Computed values

When Hf4C3O (space group Cmmm) is calculated with MACE-MPA-0 (machine-learned potential), the Hill-averaged shear modulus GH is 167.9 GPa, the polycrystalline Young's modulus (Hill) is 416.1 GPa, the Poisson's ratio νH in the Hill approximation is 0.239, the polycrystalline P-wave velocity is 6.147 km/s, the transverse acoustic velocity vT in polycrystalline form is 3.599 km/s and the Debye temperature from elastic constants is 515.1 K.